r2SCAN gives Ni21B6Sb2 (Fm-3m) a density ρ of 8.86 g/cm³, a formation energy with respect to competing phases of -7 meV/atom, a cohesive energy of 5.07 eV atom⁻¹ and a density of states at the Fermi level of 0.61 per eV per atom.

r2SCAN predicts that Ti2Zn2Al (I4/mmm, tetragonal) has a bulk modulus of 112 GPa.

r2SCAN predicts that ZrPtGa (Pnma, orthorhombic) has a bulk modulus of 168 GPa.

r2SCAN predicts that the (1 1 2) facet of ordered Sn0.2Ge0.8O2 (P-1, triclinic) has a surface energy per unit area of 1.17 J m-2.